{"formula": "Ir1 La1 Pd1", "sg": "Imma, No. 74", "xc": "DFT-r2SCAN", "remark": "metallic, and in good metals electrons carry most of the heat", "bulk/shear modulus ratio": 3.29, "longitudinal wave speed cL [km s⁻¹]": 4.10, "transverse sound velocity [km s⁻¹]": 1.91, "Debye sound velocity vD [km s⁻¹]": 2.15, "T_Debye [K]": 238, "glass limit of κ_lat [W/(m·K)]": 0.61}
{"formula": "Ca2 Mo1 O6 Sc1", "sg": "C2/m, No. 12", "xc": "r2SCAN+U", "bulk/shear modulus ratio": 2.03, "longitudinal wave speed cL [km s⁻¹]": 7.96, "transverse sound velocity [km s⁻¹]": 4.34, "Debye sound velocity vD [km s⁻¹]": 4.84, "T_Debye [K]": 627, "glass limit of κ_lat [W/(m·K)]": 1.8}
{"formula": "Ca7 Sr1", "sg": "Fm-3m, No. 225", "xc": "DFT-r2SCAN", "remark": "metallic, and in good metals electrons carry most of the heat", "bulk/shear modulus ratio": 2.13, "longitudinal wave speed cL [km s⁻¹]": 4.00, "transverse sound velocity [km s⁻¹]": 2.15, "Debye sound velocity vD [km s⁻¹]": 2.40, "T_Debye [K]": 201, "glass limit of κ_lat [W/(m·K)]": 0.37}
{"formula": "Eu1 F4 Mg1", "sg": "Cmcm, No. 63", "xc": "DFT-r2SCAN", "bulk/shear modulus ratio": 1.73, "longitudinal wave speed cL [km s⁻¹]": 4.37, "transverse sound velocity [km s⁻¹]": 2.50, "Debye sound velocity vD [km s⁻¹]": 2.77, "T_Debye [K]": 348, "glass limit of κ_lat [W/(m·K)]": 0.92}
{"formula": "Ba4AlNbO8", "sg": "Cmmm", "xc": "DFT-r2SCAN", "bulk/shear modulus ratio": 2.08, "longitudinal wave speed cL [km s⁻¹]": 5.41, "transverse sound velocity [km s⁻¹]": 2.93, "Debye sound velocity vD [km s⁻¹]": 3.27, "T_Debye [K]": 392, "glass limit of κ_lat [W/(m·K)]": 1.0}
{"formula": "Al1 Co2 Tm2", "sg": "Immm, No. 71", "xc": "DFT-r2SCAN", "remark": "metallic, and in good metals electrons carry most of the heat", "bulk/shear modulus ratio": 2.55, "longitudinal wave speed cL [km s⁻¹]": 3.97, "transverse sound velocity [km s⁻¹]": 2.01, "Debye sound velocity vD [km s⁻¹]": 2.26, "T_Debye [K]": 257, "glass limit of κ_lat [W/(m·K)]": 0.65}
{"formula": "K2 Mg1 O7 V2", "sg": "P4_2/mnm, No. 136", "xc": "DFT-r2SCAN", "bulk/shear modulus ratio": 2.25, "longitudinal wave speed cL [km s⁻¹]": 4.91, "transverse sound velocity [km s⁻¹]": 2.60, "Debye sound velocity vD [km s⁻¹]": 2.90, "T_Debye [K]": 339, "glass limit of κ_lat [W/(m·K)]": 0.86}
{"formula": "Bi2 Ga1 La1", "sg": "P4/mmm, No. 123", "xc": "r2SCAN+rVV10", "remark": "metallic, and in good metals electrons carry most of the heat", "bulk/shear modulus ratio": 3.01, "longitudinal wave speed cL [km s⁻¹]": 2.97, "transverse sound velocity [km s⁻¹]": 1.43, "Debye sound velocity vD [km s⁻¹]": 1.60, "T_Debye [K]": 157, "glass limit of κ_lat [W/(m·K)]": 0.35}
{"formula": "HfTi4Se10", "sg": "P-3m1", "xc": "r2SCAN+rVV10", "bulk/shear modulus ratio": 1.45, "longitudinal wave speed cL [km s⁻¹]": 3.51, "transverse sound velocity [km s⁻¹]": 2.11, "Debye sound velocity vD [km s⁻¹]": 2.33, "T_Debye [K]": 245, "glass limit of κ_lat [W/(m·K)]": 0.54}
{"formula": "Nb5O9", "sg": "P-1", "xc": "DFT-r2SCAN", "remark": "metallic, and in good metals electrons carry most of the heat", "bulk/shear modulus ratio": 2.52, "longitudinal wave speed cL [km s⁻¹]": 6.97, "transverse sound velocity [km s⁻¹]": 3.55, "Debye sound velocity vD [km s⁻¹]": 3.98, "T_Debye [K]": 520, "glass limit of κ_lat [W/(m·K)]": 1.5}
{"formula": "cubanite (CuFe2S3)", "sg": "Pnma, No. 62", "xc": "DFT-r2SCAN", "bulk/shear modulus ratio": 2.76, "longitudinal wave speed cL [km s⁻¹]": 5.04, "transverse sound velocity [km s⁻¹]": 2.49, "Debye sound velocity vD [km s⁻¹]": 2.80, "T_Debye [K]": 316, "glass limit of κ_lat [W/(m·K)]": 0.80}
{"formula": "Cl6 Dy1 Na3", "sg": "P2_1/c, No. 14", "xc": "r2SCAN+rVV10", "bulk/shear modulus ratio": 2.09, "longitudinal wave speed cL [km s⁻¹]": 3.68, "transverse sound velocity [km s⁻¹]": 1.99, "Debye sound velocity vD [km s⁻¹]": 2.22, "T_Debye [K]": 228, "glass limit of κ_lat [W/(m·K)]": 0.51}
{"formula": "Ge3 Ir4 Sc1 Sr2", "sg": "P-4m2, No. 115", "xc": "DFT-r2SCAN", "remark": "metallic, and in good metals electrons carry most of the heat", "bulk/shear modulus ratio": 2.33, "longitudinal wave speed cL [km s⁻¹]": 4.39, "transverse sound velocity [km s⁻¹]": 2.29, "Debye sound velocity vD [km s⁻¹]": 2.57, "T_Debye [K]": 285, "glass limit of κ_lat [W/(m·K)]": 0.69}
{"formula": "Bi2 Ca1 Mn2", "sg": "P-3m1, No. 164", "xc": "r2SCAN+rVV10", "bulk/shear modulus ratio": 1.84, "longitudinal wave speed cL [km s⁻¹]": 3.32, "transverse sound velocity [km s⁻¹]": 1.86, "Debye sound velocity vD [km s⁻¹]": 2.07, "T_Debye [K]": 204, "glass limit of κ_lat [W/(m·K)]": 0.43}
{"formula": "Cr1 Mn1 Nb1 Ti1", "sg": "F-43m, No. 216", "xc": "DFT-r2SCAN", "remark": "metallic, and in good metals electrons carry most of the heat", "bulk/shear modulus ratio": 2.29, "longitudinal wave speed cL [km s⁻¹]": 5.87, "transverse sound velocity [km s⁻¹]": 3.09, "Debye sound velocity vD [km s⁻¹]": 3.45, "T_Debye [K]": 423, "glass limit of κ_lat [W/(m·K)]": 1.1}
{"formula": "Ga29 Mn6", "sg": "P-1, No. 2", "xc": "DFT-r2SCAN", "remark": "metallic, and in good metals electrons carry most of the heat", "bulk/shear modulus ratio": 1.49, "longitudinal wave speed cL [km s⁻¹]": 4.67, "transverse sound velocity [km s⁻¹]": 2.78, "Debye sound velocity vD [km s⁻¹]": 3.08, "T_Debye [K]": 359, "glass limit of κ_lat [W/(m·K)]": 0.87}